DFT results

rhombohedral Ga₂Al₃P₃As₂ (space group R3m), (112̄0) surface, 7.9 Å thick film by PBE -> surface energy 0.73 J/m²
cubic LuIn₃ (space group Pm3̄m), (111) surface, 5.2 Å thick film by LDA (remark: doubtful: it includes the strain energy of another functional's geometry) -> surface energy 0.97 J/m²
rhombohedral In₂GaAl₂P₅ (space group R3m), (112̄0) surface, 8.0 Å thick film by PBEsol -> computed smallest direct gap 1.545 eV
tetragonal ordered Sn₀.₁₂₅Ge₀.₁₂₅Si₀.₇₅ (space group P4̄2m) by PBEsol -> computed gap between filled and empty levels 0.043 eV
monoclinic PdTiMoS₆ (space group Cm), 2D form, 3-layer-thick film by PBE+D3(BJ) -> density of states within about 0.2 eV of the Fermi level 0.223 states/eV per atom
InTe, tin on the indium site (Sn_In) in a sheet, 1 in every 18 substituted by PBEsol -> lattice constant a 4.301 Å, height between the outermost atoms 5.615 Å, mean distance from the doped site to its 4 nearest neighbours 2.908 Å, change in area per atom 0.542 %
θ-Al₂O₃ (space group C2/m), (100) surface, 17.4 Å thick film by HSE06@PBE -> computed band gap 6.05 eV [expt.: bulk Al2O3 (θ, C2/m): band gap 7.4 eV]
orthorhombic HfZr₂Ni₃Al₃ (space group Amm2) by PET-OMat-S (machine-learned potential) -> shear modulus (Hill average) 58.59 GPa, Young's modulus (Hill average) 153.2 GPa, highest zone-centre vibration of the computed cell 328.5 cm⁻¹, energy of mixing from ZrNiAl and HfNiAl in the P-62m structure 0.096 meV/atom
trigonal CrHf₂CN₂ (space group P3m1) by PBEsol -> lattice constant a 3.173 Å, lattice constant c 7.349 Å, density 11.64 g/cm³, mean distance to the nearest neighbour 2.151 Å, shortest distance between two atoms 2.063 Å
tetragonal BaSnF₄ by RPBE+D3 (remark: doubtful: it includes the strain energy of another functional's geometry) -> energy of formation -3.06 eV per atom
BaCeO2F2 (space group R3m), (11-20) surface, 4.1 Å film by PBE -> surface energy 0.37 J/m²
tetragonal LiCuS (space group P4₂/mmc) by PBEsol -> hole mass (harmonic mean over directions) 0.209 m_e, shear modulus (Hill average) 38.75 GPa, Young's modulus (Hill average) 99.44 GPa, elastic constant C11 128.2 GPa, elastic constant C12 43.22 GPa
trigonal AlCu₂InO₄ (space group P3̄m1), neutral vacant copper site (Va_Cu), 32-atom supercell by PBE+U+D3 (remark: doubtful: the moment doesn't fit the electron count, so bands are partly filled on this k-mesh) -> net spin moment of the cell 0.568 μB, largest spin moment on one atom 0.137 μB
tetragonal Ca₂ZnN₂ (space group I4/mmm), neutral vacant nitrogen site (Va_N), vs. pure elements, 25 atoms/cell by PET-OMat-S (machine-learned potential) -> defect formation energy 1.31 eV
tetragonal ordered Ga₀.₅Al₀.₅P (space group P4̄m2), (100) surface, 13.6 Å thick film by PBE -> mean distance to the nearest neighbour 2.363 Å, distance between the film's outermost nuclei 12.08 Å, shortest distance between two atoms 2.329 Å
O3-NaRhO2 (space group R-3m), Ru substituting for Rh, under +0.75% of biaxial strain in the (0001) plane, 1 in 7 by PBEsol -> lattice constant a 3.145 Å, lattice constant c 15.13 Å, mean distance from the doped site to its 6 nearest neighbours 2.064 Å, change in volume per atom 0.028 %
monoclinic AlInGa₂P₃As (space group Pm) by GFN1-xTB (tight binding) -> shear modulus (Hill average) 31.84 GPa, Young's modulus (Hill average) 82.73 GPa, Poisson's ratio (Hill average) 0.299, Vickers hardness (empirical estimate) 4.808 GPa, longitudinal speed of sound in a polycrystal 5.238 km/s, transverse speed of sound in a polycrystal 2.805 km/s
orthorhombic TiPdSi₂ (space group Pmc2₁), (010) surface, 4.8 Å thick film by PBEsol -> electron affinity 4.57 eV
PbSe (space group Cmcm), sheet, 4 layers by rev-vdW-DF2 -> electron affinity 3.74 eV [expt.: PbSe (Fm-3m): electron affinity 4.2 eV]
monoclinic VSn₂S₂Se₄ (space group C2/m), 2D form, 1 layer thick by PET-OMat-S (machine-learned potential) (remark: doubtful: it includes the strain energy of another functional's geometry) -> energy of formation -0.42 eV per atom
Ni, (110) surface, 3.7 Å thick film by PBEsol -> surface energy 2.66 J/m² [expt.: Ni (Fm-3m): mean surface energy 2.28 J/m² (solid-vapor surface)]
orthorhombic RuPtAuCu (space group Pmm2), (110) surface, 9.0 Å thick film by r2SCAN (remark: doubtful: it includes the strain energy of another functional's geometry) -> surface energy 1.58 J/m²
monoclinic Ag₂CO₃ (space group P2₁/m), (001) surface, 9.8 Å thick film by PBEsol -> electron affinity 4.98 eV
monoclinic BiSb₃Se₂Te₄ (space group Pm), 2D form, 1 layer thick by PBEsol+D3 -> electron affinity 4.35 eV
FeCo2Ni (space group P4/mmm), Zn substituting for Ni, 25% Zn by PBE -> density of states within about 0.4 eV of the Fermi level 0.922 states/eV per atom, spin polarisation near the Fermi level -52.57 %, net spin moment of the cell 24.66 μB, largest spin moment on one atom 2.647 μB
orthorhombic Mo₃Al (space group Immm) by r2SCAN -> density of states within about 0.2 eV of the Fermi level 0.698 states/eV per atom, mean Fermi velocity 4.038 10⁵ m/s
triclinic In₂GaAlSb₄ (space group P1), neutral vacant aluminum site (Va_Al), vs. pure elements, 32 atoms/cell by PBE -> defect formation energy 2.30 eV
orthorhombic ZrAl₃ (space group Fmmm) by PBE -> density of states within about 0.4 eV of the Fermi level 0.286 states/eV per atom
rhombohedral Hf₃Ge₃N₈ (space group R3) by r²SCAN+rVV10 -> computed widest gap near the Fermi level 1.507 eV, computed gap between filled and empty levels 1.507 eV
δ-WN (space group P6̄m2), (112̄0) surface, 5.7 Å thick film by r2SCAN -> density of states within about 0.2 eV of the Fermi level 0.226 states/eV per atom
CuPt-ordered GaP₀.₅As₀.₅ (space group R3m), (112̄0) surface, 3.9 Å thick film by SCAN -> computed smallest direct gap 2.204 eV [expt.: GaP0.5As0.5 (alloy, F-43m): smallest direct gap 2.04 eV (polycrystal, 1e+17 carriers per cm³, 300 K, electroreflectance)]
tetragonal MgPbO₂ (space group P4/nmm), (100) surface, 8.0 Å thick film by PBEsol+D3(BJ) -> ionization potential 4.26 eV